First-principles data

zeta-Mn2N, +2.4% [001] uniaxial strain by PW91 → net spin moment 1.3 μB per atom